rev-vdW-DF2 run on elementary step CHC(O)CHCO* + * → CC(O)CHCO* + H* on Rh(100) (remark: not checked against measurements) finished: reaction energy relative to isolated adsorbed species, without coadsorbate interactions = 0.04 eV
rev-vdW-DF2 run on the reaction Ir(MeCp)(cod)* → Ir(cyclo[CCH2CH2CHCHCH2CH2CH])(MeCp)* + H* on Ir(111) precovered with 5.0 O per nm², 1.61 nm² cell, cod: 1,5-cyclooctadiene (remark: this method puts whole depositions too far uphill; an adsorbate's ring lies on the surface, and has nearly left its metal) finished: reaction energy relative to isolated adsorbed species, without coadsorbate interactions = -1.67 eV